First-principles data

HSE predicts that a gallium vacancy defect next to hydrogen at an interstitial site in indium gallium zinc oxide InGaZnO4 (#10) (Ga and Zn ordered in rows, charge -1, spin 1/2, about C1 symmetry, nucleus: H with 1 O at 0.98 Å, part of the defect, 2.71 Å from the atom with the most spin) (remark: this charge is never the stable one) has an isotropic hyperfine constant a of the ¹H nucleus of 0.10 MHz, a ¹H anisotropic hyperfine constant b (A∥ = a + 2b) of 2.97 MHz and a N↑ − N↓ in the atom's Voronoi cell of -0.001 electrons.